| formula | system | functional | remark | molecular adsorption energy (negative if bound) [eV] |
|---|---|---|---|---|
| amorphous SiO2 film surface with an areal OH density of 4.1/nm² | isopropoxodimethylaluminium adsorbed on a full inhibitor layer of (dimethylamino)trimethylsilane (bound by SiMe3(NMe2) + H* → SiC3H9* + C2H7N; 2.8 per nm²), simulation cell cross-section 1.45 nm² | optB88-vdW//r2SCAN+rVV10 | not checked against measurements; one patch of a glass that a learned potential made; the slab has a lower form | -0.81 |